Computed values

A Fe-for-Si substitution (site 1 of 2) in tetragonal LuSi2NbO8 [I-4m2, no. 119] (sublattice concentration 1/6) was studied in DFT (PBEsol) (remark: doubtful), where its total spin moment m_s of the cell equals 2 μ_B.
Within r2SCAN meta-GGA, a Cu-for-Mn substitution in cubic perovskite KMnF3 (sublattice concentration 1/8) is found to have a total spin moment m_s of the cell of 4 μ_B and a largest local magnetic moment (spin contribution) of 4.567 μ_B.
Within DFT (PBEsol), C substituting for N (next to 2 In and 4 Sc) in ScInN2 [P4/mmm] (1 in 16) (remark: doubtful) is found to have a total spin moment m_s of the cell of 0.127 μ_B and a largest local magnetic moment (spin contribution) of 0.025 μ_B.
A neutral vacancy on the Ga sublattice (site 3 of 4) in trigonal Ga2TeSe [P3m1, no. 156] (supercell size: 32 atoms) was studied in PBE+D3(BJ) (remark: doubtful), where its total spin moment m_s of the cell equals 0.294 μ_B and its largest local magnetic moment (spin contribution) equals 0.068 μ_B.
Within PBEsol+D3(BJ), N substituting for C in 3C-SiC [F-43m] (3.7% N) (remark: doubtful) is found to have a total spin moment m_s of the cell of 0.001 μ_B and a largest local magnetic moment (spin contribution) of 0.000 μ_B.
A C-for-N substitution (next to 3 B) in trigonal SbBN2 [P-3m1, no. 164] (sublattice concentration 1/16) was studied in rev-vdW-DF2, where its total spin moment m_s of the cell equals 1 μ_B and its largest local magnetic moment (spin contribution) equals 0.274 μ_B.
Within DFT (PBE), a Bi-for-Se substitution (site 3 of 5) in monoclinic W4Se5S3 [Cm, no. 8] (sublattice concentration 1/10) (remark: doubtful: the moment doesn't fit the electron count, so bands are partly filled on this k-mesh) is found to have a total spin moment m_s of the cell of 0.777 μ_B and a largest local magnetic moment (spin contribution) of 0.202 μ_B.
Within HSE06@PBE, a Mo-for-Nb substitution in triclinic TaNbO5 [P1, no. 1] (sublattice concentration 1/4) (remark: doubtful) is found to have a total spin moment m_s of the cell of 1 μ_B.
A neutral P vacancy (site 2 of 4) in GaAl5P4Sb2 [P1] (24-atom cell) was studied in DFT (PBEsol) (remark: doubtful: the moment doesn't fit the electron count, so bands are partly filled on this k-mesh), where its total spin moment m_s of the cell equals 0.776 μ_B and its largest local magnetic moment (spin contribution) equals 0.053 μ_B.
Within DFT (PBEsol), Ti substituting for Nb in Li2TaNbO6 [R3] (1 in 4) is found to have a total spin moment m_s of the cell of 0.996 μ_B and a largest local magnetic moment (spin contribution) of 0.086 μ_B.
An Ag-for-Zn substitution (4-fold site) in hexagonal Zn2Mn3O8 [P63mc, no. 186] (sublattice concentration 1/4) was studied in DFT (PBE), where its total spin moment m_s of the cell equals 17 μ_B and its largest local magnetic moment (spin contribution) equals 2.772 μ_B.
Al substituting for Si in LaLuSi2O7 [C2] (25% Al) was studied in DFT (PBE), where its total spin moment m_s of the cell equals 0.949 μ_B and its largest local magnetic moment (spin contribution) equals 0.251 μ_B.